r2SCAN+rVV10 gives Rb2Sr2Au3Bi (space group R-3m) a shear modulus of 16 GPa and a Young's modulus of 40 GPa.